1. Sn7Ge15IrSbO48 [P1]: r2SCANh V/N 13 Å³ per atom
2. trigonal Ir9Ba4O27 [P-3m1, no. 164]: r2SCAN ρ 7.36 g/cm³, decomposition energy (negative if stable) 37 meV per atom, cohesive energy 5.05 eV/atom, total density of states (TDOS) at EF 0.30 per eV per atom